We ran PBEsol on Cs2KRbCa4Sb4 (space group I4mm) (-1% uniaxial strain along [100]) and found that its static dielectric constant is 12.2. When ordered K0.5Na0.5CuBr2 (space group I222) is calculated with PBEsol, the static dielectric constant is 7.2. When TlAsF6 (space group R-3m) is calculated with r2SCAN, the static dielectric constant is 8.6. When the strontium thorium bromide SrThBr6 (space group R-3) is calculated with r2SCAN, the static dielectric constant is 7.3. We ran r2SCAN on ordered ZnS0.25Se0.75 (space group Cm) (-1.5% biaxial (001) strain at constant perpendicular cell length) and found that its static dielectric constant is 8.9. We ran PBEsol on the lithium magnesium gallium sulfide LiMg2GaS4 (space group I-42m) and found that its static dielectric constant is 7.2. We ran r2SCAN+D3(BJ) on KNa2SbO4 (space group I-42m) and found that its static dielectric constant is 6.6. When Be3Zn3S5Se (space group P3m1) ((0001) plane strained biaxially by +1%) is calculated with PBEsol, the static dielectric constant is 8.6. When NaInSiO4 (space group I-4) is calculated with PBEsol, the static dielectric constant is 6.0. We ran r2SCAN on the magnesium indium telluride MgIn2Te4 (space group I-42m) (remark: doubtful) and found that its static dielectric constant is 10.4. We ran r2SCAN+D4 on the strontium bismuth oxide Sr2Bi2O7 (space group Imma) (remark: doubtful) and found that its static dielectric constant is 18.2. We ran PBEsol on KInMoWO8 (space group P3m1) and found that its static dielectric constant is 7.1. When the magnesium cadmium sulfide MgCd2S3 (space group P3m1) is calculated with r2SCAN, the static dielectric constant is 8.0. When RbHS (space group P21/m) ((010) plane strained biaxially by +1.5%) is calculated with r2SCAN+D3(BJ)-ATM, the static dielectric constant is 5.8. We ran r2SCAN+D4 on Be2CdSe2Te (space group Cmc21) and found that its static dielectric constant is 9.7. When NaLi2AsBr6 (space group R-3) is calculated with PBEsol, the static dielectric constant is 11.9. When the barium gold phosphide Ba2AuP (space group Fm-3m) is calculated with SOGGA11 (remark: doubtful), the static dielectric constant is 46.8. We ran r2SCAN on SrZn2F6 (space group P-31m) (-2% uniaxial strain along [1-100]) and found that its static dielectric constant is 7.5. When Ga4Al2P3As3 (space group P-4m2) (+3% axial strain in the [100] direction) is calculated with PBEsol (remark: doubtful), the static dielectric constant is 13.3. We ran r2SCAN on the cesium strontium cadmium chloride Cs2SrCdCl6 (space group Fm-3m) ((110) plane strained biaxially by -0.8%) and found that its static dielectric constant is 10.2. We ran PBEsol on the potassium calcium arsenide KCaAs (space group P4/nmm) and found that its static dielectric constant is 15.2. We ran r2SCAN+D4 on the strontium thorium chloride SrThCl6 (space group R-3) (+1.5% [11-20]/[0001] shear strain) and found that its static dielectric constant is 7.3. We ran PBEsol on the calcium tin sulfide Ca2SnS3 (space group P-3m1) and found that its static dielectric constant is 26.5. When the strontium aluminum oxide SrAl4O7 (space group C2/c) ((001) plane strained biaxially by +2%) is calculated with r2SCAN, the static dielectric constant is 7.7. When the calcium tin oxide Ca2Sn3O8 (space group C2/m) is calculated with r2SCAN+D3(BJ)-ATM, the static dielectric constant is 8.9. We ran PBEsol on HfZrGe2O8 (space group Cm) (at 20 GPa) and found that its static dielectric constant is 11.2. We ran PBEsol on the calcium zirconium oxide CaZrO3 (space group R-3) and found that its static dielectric constant is 15.0. Experimentally, CaZrO3 (perovskite, Pnma) has a static permittivity of 28 (ceramic). When the strontium indium iodide SrIn2I4 (space group C2/m) (at 2 GPa) is calculated with PBEsol, the static dielectric constant is 15.4. When Al3BN4 (space group P-43m) (at 3 GPa) is calculated with r2SCAN+D4, the static dielectric constant is 9.4. We ran r2SCAN on the barium phosphide Ba5P4 (space group Cmce) ((001) plane strained biaxially by -1.5%) and found that its static dielectric constant is 22.2. When BSiPN4 (space group R3) (+4.5% biaxial (10-10) strain at constant perpendicular cell length) is calculated with PBEsol, the static dielectric constant is 7.1. When Rb2MgGeO4 (space group I-4) is calculated with r2SCAN, the static dielectric constant is 8.7.